DFT results

Y₂AuCu in Fm3̄m / DFT (PBEsol) / crystallographic density Dx: 8.526 g/cc / ⟨dNN⟩: 3.027 angstrom / lattice parameter a: 6.990 angstrom / average nearest-neighbor distance at the 8-coordinate Cu site: 3.027 angstrom
TiMo2TaO8 in P-6m2 / r2SCAN+rVV10 / crystallographic density Dx: 6.617 g/cc / ⟨dNN⟩: 2.033 angstrom / lattice parameter a: 2.863 angstrom / lattice constant c: 19.39 angstrom / average nearest-neighbor distance at the 3-coordinate O site: 2.033 angstrom